Simulation summary

Task: estimate the B2GP-PLYP-D3(BJ)//ωB97X-D3(BJ) result for gas-phase negative ion formation via e⁻ + GeH2(NH2) → GeH(NH2)⁻ + H (remark: not checked against measurements).
Answer: thermochemical threshold at 0 K 1.55 eV

Task: estimate the r2SCAN meta-GGA result for an O atom (bonded to 4 In; 3.17 Å from the defect) at an O vacancy (charge +2; the missing O was bonded to 2 In, 1 Ga and 1 Zn; nearest metals Zn at 2.1 Å, In at 2.5 Å, In at 2.5 Å, Ga at 2.7 Å and In at 3.5 Å) in amorphous indium gallium zinc oxide with an atomic ratio of In:Ga:Zn = 3:1:1 (remark: such values missed their lab check; a learned potential made the glass; includes a lasting rearrangement of the glass).
Answer: C_Q(¹⁷O) -2.21 MHz and quadrupolar asymmetry parameter η_Q 0.52

Q: What does rev-vdW-DF2//r2SCAN+rVV10 give for AlMe3 adsorbed on α-cristobalite SiO2(101) with 4.9 Cl per nm² (undissociated, 0.61 molecules/nm²) (remark: not checked against measurements; counts from the monomer, though the vapour can be largely dimers; at best metastable, as a reacted form is lower in r2SCAN+rVV10)?
A: The adsorption energy, negative when adsorption is favourable is -0.34 eV.

Task: estimate the ωB97M-V//r2SCAN+rVV10 result for the reaction Al* + CH3COOH(g) → Al(CH3COO)* + H* (on O) at a top Al atom (originally bonded to 3 O) on bare amorphous Al2O3 (1.11 nm² cell) (remark: not checked against measurements; one patch of a glass that a learned potential made).
Answer: reaction energy for uptake of the ligand -2.83 eV

Task: estimate the ωB97M-V/SMD//B3LYP-D4 result for Si-O cleavage by aqueous acetic acid in a Si(OSiH3)F2-OSiH3 cluster representing SiO2 (explicit solvation by 3 further H2O, 1 mol dm⁻³ etchant, by an associative mechanism) (remark: this method missed its lab check; in ωB97M-V/SMD it lies below a neighboring minimum, so is no barrier from that side).
Answer: free energy of the Si–O bond-forming transition state TS1 relative to the isolated reactants at 25 °C 38.8 kJ/mol

Task: estimate the one-shot HSE06 on r2SCAN+rVV10 orbitals and geometries result for an M-phase (P21/c) HfO2 (011) film with 8 layers of metal ions and vacuum on both sides (bare slab subjected to a biaxial strain of +3%) (remark: not checked against measurements; the k-mesh can miss a band edge).
Answer: mean electron affinity χ of the two faces, referenced to the bulk conduction band minimum 1.27 eV

Task: estimate the r2SCAN+rVV10 result for the reaction In* + GaCl3(g) → [1 Ga in In's place]* + InCl3(g) at a top In atom (originally bonded to 5 O) on clean In2O3(111) slab with the bixbyite structure (periodic surface cell, 1.78 nm² in area) (remark: not checked against measurements).
Answer: conversion reaction energy 0.28 eV

Q: What does ωB97M-V//ωB97X-D3(BJ) give for the gas-phase dissociative electron attachment e⁻ + Si(OMe) → Si⁻ + OCH3 (remark: not checked against measurements)?
A: The thermochemical threshold at 0 K is 3.26 eV.